P on N's site next to interstitial Ga in wurtzite GaN (P63mc) (charge +3, Cs symmetry, local vibrational mode: the 2nd highest of 3, in a phonon gap) was studied in RPBE at r²SCAN's lattice (remark: its lab check passed, but had no case like this), where its harmonic frequency equals 438 cm-1.
In on the As site in CuAu-I ordered In0.5Ga0.5As (chemically ordered alloy, most stable configuration at every charge state) was studied in DFT-HSE06 (remark: not checked against measurements), where its defect relaxation volume for q = 0 equals 11.0 Å³, its rate of change of formation energy with (001) in-plane biaxial tensile strain at charge 0 equals 44 meV/%, its min ∂E_form/∂ε for uniaxial stress along tetragonal [100], tension positive, minimum taken over orientations, charge state q = 0 equals -74 meV/% and its max ∂E_form/∂ε for uniaxial stress along tetragonal [100], tension positive, maximum taken over orientations, charge state q = 0 equals 117 meV/%.
Within DFT-r2SCAN, an In atom (bonded to 5 O; to 6 O without the defect; 3.42 Å from the defect) at interstitial H (charge +1; as a hydroxyl; nearest metals Ga at 2.3 Å, Ga at 2.4 Å, In at 2.8 Å, Ga at 3.0 Å and Ga at 3.0 Å) in amorphous In-Ga oxide (In:Ga = 1:2) (remark: such values missed their lab check, which had only other elements; a learned potential made the glass) is found to have a ¹¹⁵In quadrupolar coupling constant C_Q of -238 MHz and a η (EFG) of 0.57.
Within r²SCAN ΔSCF on r²SCAN+rVV10 geometries, a surface Ti atom (bonded to 5 N, and to 2 C of the adsorbate; 0.3 Å above the adsorbate-free surface's top heavy atom) beside intact adsorbed RuCpEt(CO)2 on clean (100)-oriented TiN surface (0.86 nm⁻² coverage) (remark: its lab check passed, but had no case like this; its calibration, in a metal, may not carry over) is found to have a BE(Ti 2p3/2) relative to the Fermi edge with single-line experimental calibration of 454.91 eV.
Within r²SCAN on HSE06 geometries, a complex of a Mg-on-B substitution and a H interstitial defect in h-boron nitride (P6_3/mmc) (at the measured lattice, charge +1, spin 1/2, about C1 symmetry, nucleus: N with 2 B at 1.44 Å and 1 Mg at 2.00 Å, with the most spin) is found to have a ¹⁴N NQCC of 2.97 MHz and a local spin population from Voronoi analysis of 0.514 electrons.
Within harmonic transition-state theory on r²SCAN+rVV10//rev-vdW-DF2, PF3* → PF2* + F* on the Al-terminated Ni2Al3(10-11) surface (remark: the same calculation in rev-vdW-DF2 missed its lab check on barriers; no saddle, as the path falls straight to the products; further bonds break past the saddle) is found to have a log10 of the site-normalized backward rate constant in s⁻¹ at unit coverages, 300 °C of 5.4 and a log10 of the reactive sticking probability at 300 °C of 0.0.
Within PBEsol on HSE06 geometries, Ti on Al's site next to Zn on Al's site in wurtzite AlN (P63mc) (charge +1, spin 1/2, about Cs symmetry, nucleus: Ti with 4 N at 1.89 to 1.93 Å, part of the defect, 4.95 Å from the atom with the most spin) is found to have a local spin population from Voronoi analysis of 0.003 electrons.
Within HSE06 on r²SCAN geometries, a Zn atom (bonded to 5 O; 2.67 Å from the defect) at an O vacancy holding one H (charge -1; as H on metal; the missing O was bonded to 2 In and 1 Ga; nearest metals In at 2.0 Å, In at 2.1 Å, Ga at 2.1 Å, Zn at 2.7 Å and Zn at 3.2 Å) in amorphous phase of In-Ga-Zn-O with 2:1:1 cation stoichiometry (remark: such values missed their lab check; a learned potential made the glass; it may ionize in a larger cell; metals trap two of the electrons, and in HSE06 such forms are almost never as stable as charge +1) is found to have a ⁶⁷Zn NQCC (C_Q) of -3.6 MHz.
Within rev-vdW-DF2, SiH2Cl2* → SiHCl2* + H* on Ni/Si-terminated NiSi(111) with 1.9 Me-amd per nm² (1.54 nm² cell, Me-amd: N,N'-dimethylacetamidinate) (remark: this method missed its lab check on clean surfaces' barriers; the barrier may be too high, as the path starts above the reactants' lowest state; the layer rearranges into a higher form than its reference, and a lower one may exist; the search may have missed a lower arrangement of the layer; the saddle is mainly another motion than the bond's breaking; the clean surface's cell may differ in width) is found to have a change in transition-state energy from the clean surface, with both energies relative to the gas of 0.09 eV.
Within DFT-r2SCAN, an O atom (bonded to 3 Ga; 3.07 Å from the defect) at an O vacancy holding one H (charge +1; as H on metal; the missing O was bonded to 3 Ga; nearest metals Ga at 1.9 Å, Ga at 2.0 Å, Ga at 2.1 Å, Ga at 3.0 Å and Ga at 3.5 Å) in amorphous Ga-Zn oxide (Ga:Zn = 5:1) (remark: not checked against measurements; a learned potential made the glass; without the cell's charged background, about 0.2 eV higher per unit of positive charge; with the core hole its sign may differ) is found to have an initial-state chemical shift of the O 1s binding energy from its mean in the defect-free film of 0.14 eV and a ΔE_B(O 1s, initial state) with respect to the same site in the defect-free cell of 0.21 eV.
Within DFT-PBEsol, Mg/Si co-substituted GaN in the layered hexagonal phase, kept flat, with cation-site fractions of 8.33% and 8.33%, respectively (epitaxially strained to the (0001) plane of the wurtzite phase at -2% biaxial strain, single Ga40Mg4Si4N48 SQS) (remark: not checked against measurements) is found to have a total energy relative to the wurtzite-structure film of 617.4 meV per formula unit.
A freestanding (100) thin film (t = 1.75 nm) of cobalt monosilicide (P2_13) (32-atomic-layer slab, both sides Co/Si-terminated and cleaved 0.87 Å above the next Co/Si plane, top side covered by an ordered F overlayer (5.2 atoms nm⁻²), at 300 K, current parallel to the less conductive in-plane <100> axis) was studied in DFT-r2SCAN (remark: not checked against measurements; magnetic here, unlike the bulk, perhaps spuriously; functionals differ widely on its moments), where its width-normalized ballistic conductance at ΔE_F = -0.2 eV equals 4.14 G₀/nm, its width-normalized ballistic conductance at ΔE_F = -0.1 eV equals 3.11 G₀/nm, its width-normalized ballistic conductance at ΔE_F = +0.1 eV equals 3.37 G₀/nm and its width-normalized ballistic conductance at ΔE_F = +0.2 eV equals 3.53 G₀/nm.
Within ωB97M-V/SMD//B3LYP-D4 with 12 explicit outer waters, the acid ionization [Sn(C2O4)(H2O)2](aq) ⇌ H⁺(aq) + [Sn(C2O4)(OH)(H2O)]⁻(aq) (ligand, in any protonation state: oxalate) (remark: this method missed its lab check; the method's mean absolute error on like measurements is 1.6 log units) is found to have an ionisation constant pKa at 25 °C of 2.9 and a Δ_rG⦵(25 °C) of 16.4 kJ mol⁻¹.
an N dangling bond (backed by two Si) with Se in place of the N near the interface of SiO2 on Si3N4 (4.4 Å into the amorphous Si3N4 from interface 1) was studied in DFT-HSE06 (remark: one site in one model; shallow levels aren't counted), where its thermodynamically stable charge state with E_F at the valence band maximum of amorphous Si3N4 equals 2 e and its equilibrium charge state at E_F = E_C in a-Si3N4 equals 0.00 e.
Within harmonic transition-state theory on rev-vdW-DF2, the reaction Ru(cymene)(chd)* → Ru(cyclo[C(CH(CH2)(CH3))CHCHC(CH3)CHCH])(chd)* + H* on Ru(10-15) precovered with 5.9 O per nm² (1.69 nm² cell, chd: 1,3-cyclohexadiene, cymene: p-cymene) (remark: this method missed its lab check on clean surfaces' barriers; the layer rearranges into a higher form than its reference, and a lower one may exist; an adsorbate's ring lies on the surface, and has nearly left its metal; an adsorbed state may be short-lived; it may split as it lands; the search may have missed a lower arrangement of the layer; may be too fast, as any rise to the separated fragments isn't counted) is found to have a log10 of the rate constant of the forward reaction in s⁻¹ at 200 °C of 7.5, a log10 of the rate constant of the forward reaction in s⁻¹ at 300 °C of 8.3 and a log10 of the rate constant of the forward reaction in s⁻¹ at 400 °C of 8.9.
A Zn atom (bonded to 4 O; 2.31 Å from the defect) at interstitial H (charge -1; as a hydroxyl; nearest metals Zn at 2.2 Å, Zn at 2.3 Å, Zn at 2.3 Å, Zn at 2.4 Å and Zn at 2.5 Å) in amorphous Ga-Zn oxide (Ga:Zn = 1:5) was studied in LAK on r²SCAN geometries (remark: such values missed their lab check; a learned potential made the glass; it may ionize in a larger cell; metals trap two of the electrons, and in HSE06 such forms are almost never as stable as charge +1), where its ⁶⁷Zn NQCC (C_Q) equals -20.8 MHz.